DFT results

monoclinic HfO2 (P21/c), interstitial Ta, net spin 0 μB at charge +1 and 1 μB at charge 0
functional: DD-r²SCAN
remark: a lower electronic state was found; such values missed their lab check
Franck–Condon energy EFC in final charge state +1, from the ground-state geometry of initial charge state 0: 0.88 eV
Huang–Rhys S of the final charge state +1 after a vertical transition at the geometry of charge state 0: 32
ħΩ (charge +1, +1/0 configuration coordinate): 21 meV
Franck–Condon energy EFC in final charge state 0, from the ground-state geometry of initial charge state +1: 1.35 eV
Huang–Rhys S of the final charge state 0 after a vertical transition at the geometry of charge state +1: 47
ħΩ (charge 0, +1/0 configuration coordinate): 25 meV